Calculated properties

- rhombohedral LaAlO₃(01-12)/cubic Pd(100) stack: r²SCAN+rVV10 (remark: an idealized interface; this method failed its lab check) ion-clamped inverse interfacial capacitance Ci⁻¹ 2.4 m²/F, added EOT (electronic response only) 0.8 Å
- hexagonal AlN(11-20)/tetragonal TiAl(101) stack: r²SCAN+rVV10 (remark: an idealized interface; this method failed its lab check) ion-clamped inverse interfacial capacitance Ci⁻¹ -0.8 m²/F, added EOT (electronic response only) -0.3 Å
- rhombohedral Al₂O₃(0001)/cubic NiAl(111) stack, which rearranged: r²SCAN+rVV10 (remark: an idealized interface; this method failed its lab check) ion-clamped inverse interfacial capacitance Ci⁻¹ 1.1 m²/F, added EOT (electronic response only) 0.4 Å
- tetragonal HfO₂(001) (distorted by relaxation)/cubic TaC(100) stack: r²SCAN+rVV10 (remark: an idealized interface; this method failed its lab check) ion-clamped inverse interfacial capacitance Ci⁻¹ 0.3 m²/F, added EOT (electronic response only) 0.1 Å
- tetragonal HfO₂(001)/orthorhombic SrRuO₃(101) stack: r²SCAN+rVV10 (remark: an idealized interface; this method failed its lab check) ion-clamped inverse interfacial capacitance Ci⁻¹ 2.3 m²/F, added EOT (electronic response only) 0.8 Å
- SiO₂(001) (I-42d) (distorted by relaxation)/cubic ZrN(100) stack: r²SCAN+rVV10 (remark: an idealized interface; this method failed its lab check) ion-clamped inverse interfacial capacitance Ci⁻¹ 3.9 m²/F, added EOT (electronic response only) 1.4 Å
- tetragonal LaOBr(001)/cubic FeCo(110) stack: r²SCAN+rVV10 (remark: an idealized interface; this method failed its lab check) ion-clamped inverse interfacial capacitance Ci⁻¹ -1.1 m²/F, added EOT (electronic response only) -0.4 Å
- cubic MgO(100)/cubic HfN(100) stack: r²SCAN+rVV10 (remark: an idealized interface; this method failed its lab check) ion-clamped inverse interfacial capacitance Ci⁻¹ 2.3 m²/F, added EOT (electronic response only) 0.8 Å
- orthorhombic SrHfO₃(010)/cubic VN(100) stack: r²SCAN+rVV10 (remark: an idealized interface; this method failed its lab check) ion-clamped inverse interfacial capacitance Ci⁻¹ 0.4 m²/F, added EOT (electronic response only) 0.2 Å
- cubic La₂O₃(110)/cubic Mo(110) stack: r²SCAN+rVV10 (remark: an idealized interface; this method failed its lab check) ion-clamped inverse interfacial capacitance Ci⁻¹ -2.5 m²/F, added EOT (electronic response only) -0.9 Å
- tetragonal ZrO₂(001) (distorted by relaxation)/cubic HfN(100) stack: r²SCAN+rVV10 (remark: an idealized interface; this method failed its lab check) ion-clamped inverse interfacial capacitance Ci⁻¹ -0.9 m²/F, added EOT (electronic response only) -0.3 Å
- trigonal SiO₂(10-10)/cubic Pd(111) stack: r²SCAN+rVV10 (remark: an idealized interface; this method failed its lab check) ion-clamped inverse interfacial capacitance Ci⁻¹ -3.5 m²/F, added EOT (electronic response only) -1.2 Å
- trigonal SiO₂(10-10)/tetragonal MoO₂(100) stack: r²SCAN+rVV10 (remark: an idealized interface; this method failed its lab check) ion-clamped inverse interfacial capacitance Ci⁻¹ 1.9 m²/F, added EOT (electronic response only) 0.6 Å
- P3121 GeO2(10-10) on Im-3m Ta(110): r²SCAN+rVV10 (remark: an idealized interface; this method failed its lab check) ion-clamped inverse interfacial capacitance Ci⁻¹ -5.1 m²/F, added EOT (electronic response only) -1.7 Å
- R-3m YOF(01-12) on Im-3m Mo(111): r²SCAN+rVV10 (remark: an idealized interface; this method failed its lab check) ion-clamped inverse interfacial capacitance Ci⁻¹ -0.9 m²/F, added EOT (electronic response only) -0.3 Å
- cubic SrF₂(111)/cubic VN(100) stack: r²SCAN+rVV10 (remark: an idealized interface; this method failed its lab check) ion-clamped inverse interfacial capacitance Ci⁻¹ 3.0 m²/F, added EOT (electronic response only) 1.0 Å